Calculations on the neutral Cu interstitial in Ge3Sb2SeTe5 (space group Cm) (33-atom simulation cell, with respect to the elemental phases) with vdW-DF-cx (remark: doubtful: it includes the strain energy of another functional's geometry) yield an energy of formation of 1.54 eV.
With HSE06 hybrid DFT, we obtain for a neutral vacant Na site (site 2 of 2) in Na2TlInS4 (space group P2/m) (32-atom simulation cell, with respect to the elemental phases) (remark: doubtful: it includes the strain energy of another functional's geometry) an energy of formation of 3.59 eV.
With DFT-LDA, we obtain for a neutral vacant Cs site in Cs2Te3 (space group Immm) (supercell of 35 atoms, under cesium-rich conditions) (remark: doubtful: it includes the strain energy of another functional's geometry) an energy of formation of 2.79 eV.
With SevenNet-l3i5 (machine-learned potential), we obtain for a neutral vacant N site in Th2NAsO (space group P3m1) (30-atom simulation cell, with respect to the elemental phases) an energy of formation of 3.38 eV.
Calculations on neutral antisite Zn on the vanadium sublattice in V3Zn2N (space group P4132) (24-atom simulation cell, with respect to the elemental phases) with DFT (PBEsol) yield an energy of formation of 2.23 eV.
With PET-OMat-S (machine-learned potential), we obtain for a neutral H interstitial in PtAgCu3 (space group I4mm) (25-atom cell, from the pure elements) an energy of formation of 0.25 eV.
With DFT-LDA, we obtain for a neutral B interstitial in RuIr6Ga (space group P4/mmm) (32-atom cell, from the pure elements) (remark: doubtful: it includes the strain energy of another functional's geometry) an energy of formation of 0.18 eV.
Calculations on neutral antisite Ag on the Al sublattice (next to 2 Ag and 10 Al) in Ag5Al7 (space group P2/m) (supercell of 24 atoms, under aluminum-rich conditions) with HSE06 hybrid DFT (remark: doubtful: it includes the strain energy of another functional's geometry) yield an energy of formation of 0.01 eV.